Computed values

Co6NbTi5 (space group No. 71) / TASK / calculated band gap Eg: 0.00 eV
K2TeBr4I2 (space group No. 12), neutral I-on-Te antisite, supercell size: 36 atoms / PBEsol / total magnetic moment per cell: 1 Bohr magnetons / largest atomic spin magnetic moment: 0.290 Bohr magnetons
(100)-oriented CuSrSF surface (space group No. 129), film 5.8 angstroms in thickness / HSE06 / E_vac − E_CBM: 2.10 eV
AlAg7 (space group No. 139) / PBEsol / D(E) averaged from about 0.2 eV below to about 0.2 eV above EF: 0.264 states/eV per atom / polycrystalline shear modulus in the Voigt-Reuss-Hill approximation: 37.03 GPa / Hill-averaged Young's modulus: 100.7 GPa / elastic stiffness c11: 146.2 GPa / elastic stiffness c12: 106.2 GPa / elastic stiffness c13: 106.2 GPa
Al3AgPt4Y2 (space group No. 115) / PBEsol / elastic stiffness c33: 179.9 GPa / elastic stiffness c44: 37.92 GPa / polycrystalline Poisson's ratio ν (Hill average): 0.380
Zn3Cd2S2Se3 (space group No. 44) / HSE06 / calculated widest band gap in the vicinity of the Fermi level: 2.015 eV / calculated energy of the lowest unoccupied state relative to the highest occupied state: 2.015 eV
Cu2SiSeTe2 (space group Cmc21), (010) surface, 10.5 Å film / HSEsol / E_vac − E_CBM: 4.80 eV
Co5Cr, (100)-oriented film, film thickness ~7 Å, {110}-oriented with respect to the parent cubic axes / LDA (remark: doubtful) / D(E) averaged from about 0.2 eV below to about 0.2 eV above EF: 1.462 states/eV per atom / spin polarisation in the vicinity of the Fermi level: -39.91 % / largest atomic spin magnetic moment: 1.300 Bohr magnetons
Co2B (space group No. 140), Ni at the Co position, 1/16 substitution / PBEsol / substitution energy E_sub: 0.04 eV
BiAuOS (space group No. 67) / r2SCAN+D4 (remark: doubtful: it includes the strain energy of another functional's geometry) / ΔEf: -0.77 eV/atom
SnGe2Si4 (space group No. 160), neutral Si-site vacancy (site 2 of 8), vs. pure elements, 42 atoms/cell / r2SCAN / E_f: 1.40 eV
Al3CoSc2 (space group No. 194), neutral Co-on-Sc antisite, vs. pure elements, 36 atoms/cell / r2SCAN+rVV10 (remark: doubtful: it includes the strain energy of another functional's geometry) / E_f: 1.68 eV